Computed values

HSE06 gives a B-on-Al substitution complexed with a B-on-Al substitution in AlN (charge -1, spin 1/2, about C1 symmetry, nucleus: B with 4 N at 1.52 to 1.72 Å, part of the defect, 3.79 Å from the atom with the most spin) (remark: this charge is never the stable one) a quadrupole coupling eQVzz/h of ¹¹B of -1.38 MHz, a field-gradient asymmetry η of 0.19 and a net spin on the atom (in its Voronoi cell) of 0.000 electrons.
HSE06 gives a C-on-N substitution complexed with a B vacancy in hexagonal BN (at the measured lattice, charge -1, spin 1/2, about C1 symmetry, nucleus: B with 3 N at 1.42 to 1.47 Å, 2.4 Å from the atom with the most spin) (remark: a lower, rearranged state exists) a quadrupole coupling eQVzz/h of ¹¹B of 3.69 MHz, a field-gradient asymmetry η of 0.05, a net spin on the atom (in its Voronoi cell) of 0.029 electrons, a net s spin on the atom (in its PAW sphere) of 0.001 electrons and a net p spin on the atom (in its PAW sphere) of 0.018 electrons.
r2SCAN on HSE06 geometries gives a B-on-Si substitution complexed with a Hf-on-Si substitution in alpha-quartz SiO$_{2}$ (P3$_{2}$21) (charge 0, spin 1/2, about C1 symmetry, nucleus: B with 4 O at 1.40 to 1.49 Å, part of the defect, 1.48 Å from the atom with the most spin) a quadrupole coupling eQVzz/h of ¹¹B of 1.10 MHz and a net spin on the atom (in its Voronoi cell) of -0.015 electrons.
r2SCAN on HSE06 geometries predicts that a B-on-Si substitution complexed with a P-on-Si substitution in HfSiO$_{4}$ (I4$_{1}$/amd) (charge +1, spin 1/2, about Cs symmetry, nucleus: B with 4 O at 1.45 to 1.62 Å, part of the defect, 1.62 Å from the atom with the most spin) has a quadrupole coupling eQVzz/h of ¹¹B of 1.55 MHz and a net spin on the atom (in its Voronoi cell) of -0.017 electrons.
HSE06 predicts that B on Ga's site next to Mg on Ga's site in wurtzite GaN (P63mc) (charge 0, spin 1/2, about C1 symmetry, nucleus: B with 3 N at 1.48 to 1.55 Å, part of the defect, 2.79 Å from the atom with the most spin) has a quadrupole coupling eQVzz/h of ¹¹B of 3.63 MHz, a field-gradient asymmetry η of 0.20, a net spin on the atom (in its Voronoi cell) of 0.000 electrons and a net p spin on the atom (in its PAW sphere) of -0.005 electrons.